{"compound": "additional O atom in a-Ta4N5", "system": "in one cell, at the highest saddle of the easiest endless path, with nearby atoms Ta 1.96, Ta 2.05, Ta 2.11, N 2.15 Å away, without zero-point energy", "method": "RPBE on rescaled r²SCAN geometries", "remark": "not checked against measurements; for H in metallic glasses such barriers are mostly above the measured ones; a learned potential made the glass", "activation energy Qp for permeation from gaseous triplet O2 on a per-atom basis [eV]": -0.95}
{"compound": "Ru(0001)-(2×2) with 0.25 ML of O in hcp sites", "system": "surface Ru atom (bonded to O and 9 Ru, and to Cl of the adsorbate; 1.1 Å below the adsorbate-free surface's top heavy atom; one of 2 alike) beside the adsorbed product of the step HfCl4 → HfCl3* + Cl*, surface concentration Γ = 0.99 nm⁻²", "method": "RPBE ΔSCF on r²SCAN+rVV10 geometries", "remark": "its lab check passed, but had no case like this; the product may have lower forms", "Ru 3d5/2 core-level binding energy relative to EF (calibrated against one experimental peak) [eV]": 280.09, "Ru 3d5/2 core-level shift with respect to the substrate line [eV]": 0.09}
{"compound": "Mo adsorbed on free-standing single-layer 2H-MoSe2", "method": "DFT-HSE06", "remark": "the same atoms are lower as another defect; not checked against measurements", "E_f(q = 0), μ_Mo = μ(bcc Mo) [eV]": 4.74, "formation energy at q = 0 under molybdenum-rich conditions [eV]": 4.74, "formation energy at q = 0 under selenium-rich conditions [eV]": 7.05}
{"compound": "the gas-phase reaction SiI2(CH3)2 → SiI(CH3)2 + I", "method": "a collision-limit estimate on CCSD(T)//PBE0-D3(BJ) with Lindemann falloff", "remark": "not checked against measurements", "log10(k_max / s⁻¹) at 300 °C in 100 Pa N2, with k_max an upper bound on the rate constant": -11.7}
{"compound": "hydrogenated amorphous SiCN with 39 atomic percent hydrogen (simulated as Si36N22C28H54)", "system": "one NO molecule, at the transition state in the bottleneck of one simulation cell, centered 2.06 Å from the nearest atom of the unperturbed glass, shortest contact N···H 2.21 Å", "method": "r²SCAN+rVV10", "remark": "the glass is a bond-switching model; the search can miss sites where the gas takes an electron or reacts; the barrier is only a lower bound for its path; the top is approximate, as no saddle converged", "highest harmonic eigenfrequency of the guest with the glass immobilised [1/cm]": 1920, "2nd highest harmonic eigenfrequency of the guest with the glass immobilised [1/cm]": 220, "rigid-host harmonic frequency ω of guest mode 3 (in descending order of frequency) [1/cm]": 150, "4th highest guest harmonic frequency in the frozen-host approximation [1/cm]": 100, "5th highest guest harmonic frequency in the frozen-host approximation [1/cm]": 70}
{"compound": "isolated Pd atom on suspended single-layer h-BN containing a hexavacancy whose 6 edge atoms are each passivated by one H", "method": "r²SCAN+rVV10", "remark": "not checked against measurements; leaving the opening costs more", "cross-layer diffusion barrier starting at the landing site [eV]": 0.02}
{"compound": "isolated neutral Sr–Cs atom pair", "system": "vs. Ecm, classical scattering on the repulsive part of V(r), lowest state found", "method": "scalar-relativistic CCSD(T)", "remark": "not checked against measurements; less sure, as one determinant describes the pair poorly", "diffusion cross section at 3000 eV [Å²]": 1.01}
{"compound": "zero-bias (short-circuit) wurtzite AlN(0001) capacitor with two MoO2-terminated SrMoO3(001) contacts", "system": "8 cation planes thick, cubic perovskite SrMoO3 strained to fit the film, single domain", "method": "LDA on r²SCAN+rVV10 geometries", "remark": "the same calculation in r2SCAN+rVV10 missed its lab check; an electrode reconstructed; an interface reacted; sensitive to spin; includes any change in the interface's bonding", "switching-induced shift of the electron injection barrier (P away from minus toward the electrode) [eV]": 1.20}
{"compound": "non-crystalline SiO2 carrying 4.1 OH per nm² of surface", "system": "Si atom (in C4H11OSi; bonded to O and 2 C, and to O of the surface) of the adsorbed product of the step O-H* + SiMe3(OEt) → O-SiMe2(OEt)* + CH4, surface concentration Γ = 0.69 nm⁻²", "method": "r²SCAN ΔSCF on r²SCAN+rVV10 geometries", "remark": "its lab check passed, but had no case like this; one small patch, and a learned potential made the glass; the surface is metastable, as it has a lower form; the product may have lower forms", "Si 2p3/2 binding energy (referenced to the vacuum level of the adsorbate-free surface, calibrated to one measured line) [eV]": 107.28, "Si 2p3/2 core-level shift with respect to the substrate line [eV]": -1.58, "Si 2p3/2 CLS in the initial-state approximation, relative to the substrate peak [eV]": -1.53, "relaxation contribution to the Si 2p3/2 chemical shift with respect to the substrate peak [eV]": -0.05}
{"compound": "reaction Al(N(CH3)2)I* → AlI* + N(CH3)2* on Al-terminated θ-CuAl2(001)", "method": "harmonic transition-state theory on r²SCAN+rVV10//rev-vdW-DF2", "remark": "the same calculation in rev-vdW-DF2 missed its lab check on barriers", "log10 of the rate constant of the forward reaction in s⁻¹ at 200 °C": 1.8, "log10 of the rate constant of the forward reaction in s⁻¹ at 300 °C": 3.9, "log10 of the rate constant of the forward reaction in s⁻¹ at 400 °C": 5.4, "log10 of the reverse rate constant in s⁻¹ at 300 °C, per site at unit coverages": 7.7}
{"compound": "single Ti adatom on a free monolayer of MoS2, with one top S in 16 missing", "system": "without surface reaction", "method": "HSE06+D3(BJ)//r²SCAN+rVV10", "remark": "the same calculation in r2SCAN+rVV10 missed its lab check", "adsorption energy relative to the isolated gas-phase atom (positive = exothermic) [eV]": 5.42}
{"compound": "I transfer from adsorbed SiI3OC(CH3)(CHC(CH3)(O)) to the Si-terminated (011) surface of MnP-type RhSi (lattice constants b < a < c) to form SiI2OC(CH3)(CHC(CH3)(O))* and I*", "method": "harmonic transition-state theory on rev-vdW-DF2", "remark": "this method missed its lab check on barriers", "log10 of the reverse rate constant in s⁻¹ at 300 °C, per site at unit coverages": -5.2, "common logarithm of the reaction probability per molecule striking the surface from the gas at 300 °C": 0.0}
{"compound": "SiF adlayer on the Si-terminated C54 TiSi2(111) surface", "system": "supercell area of 1.36 nm²", "method": "rev-vdW-DF2", "remark": "the surface itself rearranges; at best metastable in rev-vdW-DF2; lies above a mixture of thinner and denser layers in rev-vdW-DF2; may be far too high, as forms that rebuild the surface were set aside", "Φ at 4.4 adsorbates per nm² [eV]": 5.67, "mean net charge per adsorbate from Bader analysis, coverage 4.4 per nm² [e]": -0.22}
{"compound": "Ru2Si", "space_group": "Pnma", "system": "Si_Ru-V_Ru pair", "method": "DFT-PBEsol", "remark": "not checked against measurements", "pairing energy (Ru vacancy and Si on Ru's site, positive = bound) [eV]": 0.08}
{"compound": "InGaZnO4 in a low-density amorphous state at 5.53 g/cm³", "system": "Zn atom (bonded to 4 O; to 5 O without the defect; 3.69 Å from the defect) at interstitial H (charge +1; as a hydroxyl; nearest metals Zn at 2.4 Å, In at 2.6 Å, In at 2.7 Å, Ga at 2.9 Å and In at 3.4 Å)", "method": "HSE06 on r²SCAN geometries", "remark": "such values missed their lab check; a learned potential made the glass; includes a lasting rearrangement of the glass", "zinc-67 quadrupolar coupling C_Q [MHz]": 18.1}
{"compound": "isolated neutral Ge–Y atom pair", "system": "state: lowest found, energy reference: free atoms", "method": "scalar-relativistic Hartree-Fock", "remark": "not checked against measurements", "pair interaction energy at an interatomic distance of 1.3 Å [eV]": 46.55, "pair interaction energy at an interatomic distance of 1.4 Å [eV]": 31.35, "pair interaction energy at an interatomic distance of 1.5 Å [eV]": 21.17, "pair interaction energy at an interatomic distance of 1.6 Å [eV]": 14.32, "pair interaction energy at an interatomic distance of 1.8 Å [eV]": 6.421, "pair interaction energy at an interatomic distance of 2 Å [eV]": 2.688}
{"compound": "3C-SiC", "space_group": "F-43m", "system": "Cu on Si's site, neutral, 3 unpaired electrons, 1e20 defects/cm³, 300 K, relaxation-time approximation", "method": "HSE06 (partly with r²SCAN force constants) + T-matrix and Boltzmann transport", "remark": "the same calculation in r2SCAN missed its lab check; leaves out scattering by the defect's spin or reorientation; may not be converged in the phonon mesh; from a small supercell, whose images affect the defect strongly", "frequency up to which the spectral thermal conductivity integrates to 50% of κ_lat [THz]": 2.2, "phonon mean free path (MFP) at which cumulative κ reaches 50% of the total [nm]": 2300}
{"compound": "Al-doped Si3Ge (P-4m2, 6.25% of Ge sites substituted, 7.5×10²⁰ cm⁻³)", "system": "periodically doped ordered alloy, neutral impurities, r2SCAN cell parameters from before doping, excluding SOC", "method": "HSE06 on r²SCAN geometries", "remark": "this method missed its lab check", "calculated ΔEg on doping (host-like band edges) [eV]": -0.066}
{"compound": "a shorted capacitor of wurtzite AlN (0001) between NbO2-ended SrNbO3(001) electrodes", "system": "8 cation planes thick, cubic perovskite SrNbO3 strained to fit the film, abrupt single-domain model", "method": "PBEsol on r²SCAN+rVV10 geometries", "remark": "the same calculation in HSE06 missed its lab check; the electrode is strained by up to 5.7%; an electrode reconstructed", "φBn at the interface where P points from the electrode into the film [eV]": 2.07, "electron injection barrier at the electrode to which the polarization points [eV]": 1.73, "hole SBH at the interface on the tail side of the polarization vector [eV]": 2.14, "hole SBH at the interface on the head side of the polarization vector [eV]": 2.48}
{"compound": "Rh(111) (clean surface)", "system": "C atom (bonded to 2 H and 2 C; C-C 1.52 Å) of intact adsorbed BuSH, surface concentration Γ = 1.01 nm⁻²", "method": "r²SCAN on r²SCAN+rVV10 geometries", "remark": "at best metastable, as a reacted form is lower", "ground-state QTAIM charge of C [e]": 0.04, "Bader atomic charge q(C) in the core-hole final state, hole charge counted [e]": -1.07, "core-hole-induced increase in the adsorbate's Bader electron count (overestimates CT)": 0.42}
{"compound": "In-doped puckered GeSe monolayer, In on the Ge sublattice, free-standing", "method": "DFT-HSE06", "remark": "such values missed their lab check", "E(0/+) - E_VBM [eV]": 0.46, "E_CBM - E(0/+) [eV]": 1.45, "charge-state transition energy E(+1/0) on the absolute vacuum scale [eV]": -4.65, "E(-/0) - E_VBM [eV]": 0.84, "E_CBM - E(-/0) [eV]": 1.06, "charge-state transition energy E(0/-1) on the absolute vacuum scale [eV]": -4.27}
{"compound": "ZrSi2 (zirconium disilicide)", "space_group": "Cmcm", "system": "(1 3 0) face, outer planes as cut: Si/Si/ZrSi/Si at depths of 0.0/1.5/1.7/2.7 Å, axes: 3.7 × 14.8 × 3.7 Å", "method": "rev-vdW-DF2", "remark": "not checked against measurements; the surface reconstructs far from this termination", "specific surface energy (at mid-range chemical potentials) [J/m2]": 1.76, "specific surface energy (Si-poor limit) [J/m2]": 1.79, "specific surface energy (Si-rich limit) [J/m2]": 1.74}
{"compound": "gas-phase dissociative electron attachment e⁻ + MoCl4(PMe3) → MoCl3(PMe3)⁻ + Cl", "method": "ωB97M-V//ωB97X-D3(BJ)", "remark": "not checked against measurements", "thermodynamic threshold (T = 0 K) [eV]": 1.04}
{"compound": "amorphous Na2Si2O5", "system": "reaction Na-O + H2O → Na-OH + H-O of one molecule with one Na-O bond, at one 2.2 Å bond picked for a low transition state and for a low product, with the attacked Na bonded to 3 O, and the leaving O to 1 Si and 2 Na at angles of 87° and 145° to the bond", "method": "PBE0-D3(BJ) on r²SCAN+rVV10 geometries", "remark": "not checked against measurements; a learned potential made the glass; other bonds change too; the search is unsure in glasses with a metal", "reactant complex energy with respect to the isolated molecule and the empty glass [eV]": -1.22}
{"compound": "the aqueous cleavage of the Si-H bond of Si(OSiH3)(SiH3)2-H (a cluster model of silicon's native oxide) by water", "system": "3 further explicit waters, in pure water, associative path", "method": "ωB97M-V/SMD//B3LYP-D4", "remark": "this method missed its lab check", "gas-phase ΔEel part of the activation Gibbs energy at 25 °C [kJ/mol]": 75.6, "implicit-solvent correction to the activation free energy at 25 °C [kJ/mol]": -21.2, "zero-point correction to the Gibbs free energy barrier at 25 °C [kJ/mol]": -6.8, "thermal enthalpy contribution to the Gibbs free energy of activation at 25 °C [kJ/mol]": -1.7, "activation entropy term −TΔS‡ at 25 °C [kJ/mol]": 48.0}
{"compound": "gas-phase ion-pair formation e⁻ + Mo(allyl)(CO)2 → Mo(CO)2⁺ + allyl⁻ + e⁻", "method": "r²SCAN-D4//ωB97X-D3(BJ)", "remark": "not checked against measurements; a ground state's spin is unsure", "thermodynamic threshold (T = 0 K) [eV]": 9.80}
{"compound": "NH3-facilitated splitting of the Si–N linkage of Si(NHSiH3)2F-NHSiH3 (a molecular model of silicon nitride) by water in aqueous media", "system": "3 additional explicit water molecules, 1 M etchant, associative mechanism", "method": "ωB97M-V/SMD//B3LYP-D4", "remark": "this method missed its lab check", "reactant-complex free energy at 25 °C, referenced to the free reactants [kJ/mol]": 30.0, "Gibbs free energy of the first transition state (Si-O bond formation and H transfer) relative to the separated reactants at 25 °C [kJ/mol]": 48.9, "Gibbs free energy of the first intermediate (adduct) relative to the separated reactants at 25 °C [kJ/mol]": 17.6, "G(TS2) − G(separated reactants) for H transfer at 25 °C [kJ/mol]": 36.5, "G_rel of intermediate 2 (adduct, 25 °C, reference: reactants at infinite separation) [kJ/mol]": 14.7, "ΔG‡ for Si-N bond cleavage via TS3 measured from the separated reactants at 25 °C [kJ/mol]": 16.3}
{"compound": "aqueous conversion of [In(HO2)(OH)(H2O)4]⁺ (octahedral, singlet, ligand bound by 1 O, protonated at O) to [In(H2O2)(OH)2(H2O)3]⁺ (octahedral, singlet, ligand bound by 1 OH, protonated at O and coordinated O)", "system": "balanced by liquid water; ligand, in any protonation state: peroxide", "method": "ωB97M-V/SMD//B3LYP-D4 with no outer waters", "remark": "not checked against measurements", "standard free energy change ΔG° at 25 °C [kJ/mol]": 9.8}
{"compound": "amorphous In-Zn oxide (In:Zn = 1:5)", "system": "O atom (neighbours Zn at 1.84 Å (which has 3 O), Zn at 1.96 Å (4 O), Zn at 1.99 Å (3 O), Zn at 2.03 Å (4 O); 1.88 Å from the defect) at an O vacancy (charge 0; the missing O was bonded to 1 In and 4 Zn; nearest metals Zn at 1.7 Å, Zn at 1.7 Å, In at 2.3 Å, Zn at 2.3 Å and Zn at 2.4 Å)", "method": "DFT-r2SCAN", "remark": "such values missed their lab check; a learned potential made the glass; it may ionize in a larger cell", "NQCC C_Q for ¹⁷O [MHz]": -2.71, "quadrupolar asymmetry parameter ηQ": 0.44}
{"compound": "AlN (wurtzite), Ca content 8.33% and Si content 8.33% of cation sites", "system": "(0001) film, +3% biaxial strain, Al40Ca4Si4N48 SQS cell, homogeneous polarization switching via the h-BN-like structure", "method": "DFT (LDA)", "remark": "the same calculation in r2SCAN+rVV10 missed its lab check; real films switch at far lower fields", "homogeneous-switching coercive field from the path's steepest slope, forward [MV/cm]": 23.9, "backward intrinsic coercive field (maximum-slope estimate from the switching path) [MV/cm]": 24.0}
{"compound": "PdBr2", "space_group": "C2/c", "method": "rev-vdW-DF2", "remark": "has imaginary modes", "top of the phonon spectrum, neglecting LO/TO splitting [1/cm]": 256, "zero-point vibrational energy (ZPVE) [eV atom⁻¹]": 0.024, "phonon entropy at 298 K per mole of formula units [J/(mol K)]": 128.8}
{"compound": "VSi2 (vanadium disilicide)", "space_group": "P6222", "system": "V_Si–H complex", "method": "r²SCAN+rVV10 on rescaled r²SCAN geometries", "remark": "not checked against measurements", "base-10 logarithm of the number of vacancies per host atom needed to bind half of the hydrogen atoms at 100 °C": -15.3, "base-10 logarithm of the number of vacancies per host atom needed to bind half of the hydrogen atoms at 400 °C": -8.8, "base-10 logarithm of the number of vacancies per host atom needed to bind half of the hydrogen atoms at 800 °C": -5.8}